Computed values

Ta3WSe8 in Cm, neutral Se vacancy (site 4 of 8), 36-atom cell, from the pure elements | HSE06+D3(BJ) (remark: doubtful: it includes the strain energy of another functional's geometry) | defect formation energy: 2.89 eV
monoclinic Al₃B₂As₅ in No. 8, neutral vacant B site, 30-atom cell, chemical potentials of the pure elements | hybrid DFT (HSE06) (remark: doubtful: it includes the strain energy of another functional's geometry) | defect formation energy: 2.35 eV
anti-Ruddlesden–Popper Bi₂Ca₄O, neutral vacant Ca site (10-fold site), 35-atom cell, chemical potentials of the pure elements | r2SCAN+D3(BJ)-ATM | defect formation energy: 4.05 eV
cubic Hf-Mn-In compound HfMn₄In in No. 216, neutral vacant In site, 24-atom cell, chemical potentials of the pure elements | hybrid DFT (HSE06) (remark: doubtful: it includes the strain energy of another functional's geometry) | defect formation energy: 2.28 eV
tetragonal ScYAs₂O₈ in No. 119, neutral vacant O site (site 2 of 2), 48-atom cell, chemical potentials of the pure elements | MACE-MPA-0+D3(BJ) (machine-learned potential) | defect formation energy: 2.55 eV
cubic Ti-Cu compound TiCu₅ in No. 216, neutral vacant Ti site, Cu-rich limit, 24-atom supercell | WC (remark: doubtful: it includes the strain energy of another functional's geometry) | defect formation energy: 2.75 eV
Sn2Ge5Si9 in P1, neutral Si vacancy (site 4 of 9), 32-atom cell, from the pure elements | SCAN+rVV10 (remark: doubtful: it includes the strain energy of another functional's geometry) | defect formation energy: 1.85 eV
tetragonal ZnPd₇As₂Te₂ in No. 139, neutral antisite Te on the As sublattice, 24-atom cell, chemical potentials of the pure elements | DFT (r2SCAN) | defect formation energy: 0.08 eV